Q: What does r2SCAN+rVV10 give for tetragonal BaAg2Sb2 (No. 129)?
A: The density of states at the Fermi energy including spin-orbit interaction is 0.33 per eV per atom.

Q: What does r²SCAN give for Sr2Mg12Al7 (P-3)?
A: The ω_p is 4.56 eV, the √⟨v_F²⟩ is 6.96 ×10⁵ m/s, the ρλ is 18.3 ×10⁻¹⁶ Ω m², the lowest plasma frequency ω_p is 3.93 eV, the plasma frequency along the direction where it is highest is 5.61 eV and the product of resistivity and electron mean free path along the most favourable axis is 12.7 ×10⁻¹⁶ Ω m².

Task: estimate the r²SCAN result for trigonal Li2Ac3OsO9 (No. 164).
Answer: E_f -2.6 eV atom⁻¹

Task: estimate the r²SCAN result for Rh2Al8Si (C2/m).
Answer: zz component of the Rh electric-field-gradient tensor in its principal axis system -2.69 ×10²¹ V/m², EFG asymmetry parameter η at the Rh site 0.52, zz component of the Si electric-field-gradient tensor in its principal axis system -2.18 ×10²¹ V/m² and EFG asymmetry parameter η at the Si site 0.86